First-principles data

When Al2 Ni3 Pd1 Ti2 (space group P-4m2) is calculated with DFT (r2SCAN), the magnitude of CQ(Pd) is 2.87 MHz, the highest-frequency Pd NQR line is 0.861 MHz, the electric field gradient (EFG) Vzz at aluminum nuclei is -0.11 ×10²¹ V/m², the quadrupole asymmetry parameter for aluminum is 0.80, the magnitude of CQ(Al) is 0.389 MHz and the highest-frequency Al NQR line is 0.106 MHz. We ran DFT (r2SCAN) on TiMnPd4 (space group C2/m) and found that its magnitude of CQ(Mn) is 14.8 MHz and its highest-frequency Mn NQR line is 4.32 MHz.